Relaxed structures from a DFT study of the aqueous cleavage of the In-As bond of In(OH)2(H2O)-AsH2 (a cluster model of InAs) by acetic acid; 3 further explicit waters

They can include metastable forms and fragments. Learned potentials proposed many of the starting structures.

An intermediate (1 As, 2 C, 16 H, 1 In and 8 O atoms, singlet), relaxed in B3LYP-D4 in a continuum of water:
28
pbc="F F F"
O 0.073 1.094 -1.582
In 0.837 0.89 0.511
O -0.892 -0.116 1.181
O -0.569 -1.312 -2.557
As 1.787 3.185 1.221
O 2.027 -0.789 -0.284
C 2.5 -1.296 0.8
C 3.357 -2.528 0.684
O 2.227 -0.78 1.91
O -3.058 1.354 0.685
O -1.075 -2.419 -0.138
O -2.08 2.677 -1.464
H -0.733 1.684 -1.614
H -0.818 -0.29 2.132
H -0.811 -1.787 -1.718
H -1.379 -1.308 -3.09
H 1.353 2.959 2.668
H 0.47 3.87 0.86
H -2.256 0.801 0.919
H 3.849 -2.762 1.636
H 2.713 -3.373 0.391
H 4.105 -2.394 -0.111
H -0.196 0.217 -1.981
H -1.975 -2.759 -0.022
H -1.038 -1.575 0.401
H -3.197 1.935 1.449
H -2.704 2.582 -2.199
H -2.519 2.24 -0.686

The reactants' complex (1 As, 2 C, 16 H, 1 In and 8 O atoms, singlet), relaxed in B3LYP-D4 in a continuum of water:
28
pbc="F F F"
O -2.973 0.367 0.816
In -1.59 0.258 -0.744
O -0.803 -1.617 0.35
O 0.214 1.279 0.026
As -1.542 -0.546 -3.199
O 2.315 0.062 -0.846
C 2.528 -1.184 -0.74
C 3.853 -1.707 -1.265
O 1.72 -2.004 -0.216
O 0.354 1.226 2.72
O -1.626 -0.613 2.826
O -2.326 2.535 -1.237
H -3.387 1.242 0.861
H -0.921 -1.483 1.316
H 0.257 1.295 1.023
H 1.038 0.764 -0.284
H -1.061 0.821 -3.683
H -0.115 -1.059 -3.02
H -0.374 0.583 2.916
H 4.66 -1.35 -0.604
H 3.876 -2.804 -1.294
H 4.049 -1.301 -2.268
H 0.187 -1.714 0.177
H 0.083 2.056 3.142
H -2.157 -0.965 3.556
H -2.264 -0.195 2.167
H -2.168 3.157 -0.508
H -1.826 2.898 -1.988
